{"compound": "a-In-Zn-O (cation ratio In:Zn = 1:3)", "system": "O atom (bonded to 4 Zn; 2.65 Å from the defect) at interstitial H (charge -1; as a hydroxyl; nearest metals Zn at 2.5 Å, Zn at 2.6 Å, Zn at 2.7 Å, Zn at 2.7 Å and In at 2.9 Å)", "method": "r2SCAN meta-GGA", "remark": "such values missed their lab check; a learned potential made the glass; it may ionize in a larger cell; metals trap two of the electrons, and in HSE06 such forms are almost never as stable as charge +1; includes a lasting rearrangement of the glass", "¹⁷O QCC (C_Q) [MHz]": 1.22, "quadrupole asymmetry parameter η": 0.39}
{"compound": "amorphous phase of In-Ga-Zn-O with 2:1:3 cation stoichiometry", "system": "O atom (bonded to 2 In, 1 Ga and 1 Zn; 3.28 Å from the defect) at an O vacancy (charge +2; the missing O was bonded to 1 In, 1 Ga and 2 Zn; nearest metals Zn at 2.2 Å, Ga at 2.3 Å, Zn at 2.4 Å, In at 2.6 Å and Zn at 3.4 Å)", "method": "r2SCAN meta-GGA", "remark": "such values missed their lab check; a learned potential made the glass", "¹⁷O QCC (C_Q) [MHz]": 2.42, "quadrupole asymmetry parameter η": 0.88}